DFT results

According to r2SCAN + spin-orbit coupling, n-type carriers in Cl5RbSn2 (I4/mcm, No. 140) has a Seebeck coefficient at 900 K (doping 1e+18 per cm³) of -676 μV/K, a Seebeck coefficient at 900 K (doping 1e+19 per cm³) of -478 μV/K, a Seebeck coefficient at 900 K (doping 1e+20 per cm³) of -287 μV/K and a Seebeck coefficient at 900 K (doping 1e+21 per cm³) of -137 μV/K.
According to r2SCAN+rVV10, C2H10CdCl4N2 (P21/c, No. 14) has a rms displacement at 298 K (Cd, a) of 0.134 Å, a rms displacement at 298 K (Cd, b) of 0.133 Å, a rms displacement at 298 K (Cd, c) of 0.130 Å, a rms displacement at 298 K (C, a) of 0.154 Å, a rms displacement at 298 K (C, b) of 0.171 Å and a rms displacement at 298 K (C, c) of 0.180 Å.